scalar-relativistic r²SCAN run on isolated Rh⁰–Os⁰ atom pair, positive sign corresponds to δ+ on Os, lowest electronic state obtained finished: μ(R = 0.4 Å) = -3.91 D, μ(R = 0.45 Å) = 0.62 D, μ(R = 0.5 Å) = -0.43 D, μ(R = 0.6 Å) = 0.71 D, μ(R = 0.7 Å) = 0.05 D, μ(R = 0.8 Å) = 0.21 D
PBE0-D3(BJ) run on gaseous SnCl2(OMe2) finished: molecular dipole = 4.97 D, HOMO energy, E_HOMO = -7.31 eV, calculated HOMO–LUMO gap = 5.81 eV, vibrational zero-point energy = 220.4 kJ mol⁻¹, S°(298 K) = 424 J/(mol K), harmonic vibrational frequency of the most intense IR band = 312 cm⁻¹
ωB97M-V without VV10//ωB97X-D3(BJ) run on gaseous WOF4, name: tetrafluorooxotungsten finished: magnitude of the dipole moment = 0.37 D
ωB97M-V without VV10//ωB97X-D3(BJ) run on gaseous RhO3, name: rhodium trioxide (remark: spin-contaminated) finished: magnitude of the dipole moment = 0.49 D
ωB97X-D3(BJ) run on gaseous Si(O)(OSiH3)3 finished: permanent electric dipole moment (μ) = 1.33 D
ωB97M-V without VV10//ωB97X-D3(BJ) run on gaseous Si(NiPr2), name: (diisopropylamido)silicon finished: magnitude of the dipole moment = 2.35 D
PBE0-D3(BJ) run on gaseous MoOBr finished: μ_D = 1.51 D, HOMO eigenvalue = -6.38 eV, calculated HOMO-LUMO gap = 3.29 eV, E_ZPE = 8.6 kJ mol⁻¹, S°(298 K) = 313 J/(mol K)
PBE0-D3(BJ) run on gaseous SiMe3(GeH3) finished: molecular dipole = 1.51 D, HOMO energy, E_HOMO = -7.45 eV, calculated HOMO–LUMO gap = 7.11 eV, vibrational zero-point energy = 351.8 kJ mol⁻¹, S°(298 K) = 403 J/(mol K), harmonic vibrational frequency of the most intense IR band = 2117 cm⁻¹
ωB97M-V without VV10//ωB97X-D3(BJ) run on gaseous ScCl2Br, name: bromodichloroscandium finished: magnitude of the dipole moment = 0.03 D
PBE0-D3(BJ) run on gaseous ZrH(NMe2)3 finished: molecular dipole = 2.25 D, HOMO energy, E_HOMO = -6.14 eV, calculated HOMO–LUMO gap = 5.85 eV, vibrational zero-point energy = 655.4 kJ mol⁻¹, S°(298 K) = 526 J/(mol K), harmonic vibrational frequency of the most intense IR band = 2975 cm⁻¹
PBE0-D3(BJ) run on gaseous FeF2 finished: molecular dipole = 0.00 D, HOMO energy, E_HOMO = -8.04 eV, calculated HOMO–LUMO gap = 4.74 eV, vibrational zero-point energy = 10.0 kJ mol⁻¹, S°(298 K) = 268 J/(mol K), harmonic vibrational frequency of the most intense IR band = 767 cm⁻¹
PBE0-D3(BJ) run on gaseous C2H4 finished: μ_D = 0.00 D, HOMO eigenvalue = -7.92 eV, calculated HOMO-LUMO gap = 7.90 eV, E_ZPE = 134.2 kJ mol⁻¹, S°(298 K) = 219 J/(mol K)